Simulation summary

Calculations on a neutral Na antisite on the Ba site (site 1 of 2) in NaBa3Ta2O9 (P-3m1) (30-atom cell) with r2SCAN yield an avg. 1NN radial relaxation around the defect (+ outward, − inward) of 0.012 angstrom and a maximum host-atom displacement of 0.056 angstrom.
Calculations on the FeIr8 (100) surface (I4/mmm) (8.1 Å film) with r2SCAN (remark: doubtful) yield a magnetic moment of 0.22 Bohr magnetons per atom.
Calculations on the YScN2 (110) surface (I4_1/amd) (16.6 Å film) with HSE06 yield a calculated smallest valence-to-conduction band gap at the same k-point of 1.567 eV.
With r2SCAN, we obtain for a neutral La vacancy in La2Pd4Zn3In (P-4m2) (30-atom cell) an avg. 1NN radial relaxation around the defect (+ outward, − inward) of -0.020 angstrom and a maximum host-atom displacement of 0.205 angstrom.